Simulation summary

compound	space group	system	functional	result
orthorhombic ZnSnP₁₄	Pnma	uniaxial [010] strain of +3%	HSE06 hybrid DFT	distance from Zn to its farthest first-shell neighbor 2.507 Å; average lateral strain -0.845 %
orthorhombic Ag₃Zn₆Ga₂BO₁₂	I222	under biaxial strain of +0.75% in the (010) plane	r2SCAN meta-GGA	distance from Zn to its farthest first-shell neighbor 2.013 Å; strain component in the direction normal to (010) -1.302 %